DFT results

Calculations on C12H16O7 (P-1) with r2SCAN with spin–orbit coupling yield an energy separation of the spin-split valence bands of 0.00 meV, a linear spin-splitting coefficient for holes of 0.00 eV Å, a conduction-band spin splitting of 0.00 meV and a coefficient α of the linear-in-k spin splitting in the conduction band of 0.00 eV Å.